DFT results

crystal & system & method & remark & avg. effective CN of Si & average bond length d_avg at the Si site [Å] & average atoms-in-molecules (AIM) charge on silicon [e] & mean Δ(bond vector) far from dopants [Å] \\
\hline
a free-standing (101) film of 6 cation layers cut from tetragonal (P42/nmc) Hf0.5Zr0.5O2 & indexed on a 3.6 × 3.6 × 5.2 Å cell, Hf and Zr in alternate planes, with 2 H2O taken up on each face, doped with 1 Si for Hf per 45 Å² cell, dopants in the second cation layer at the face with the higher vacuum level before doping & r2SCAN+rVV10 & not checked against measurements & 4.0 & 1.678 & 3.21 & 0.03 \\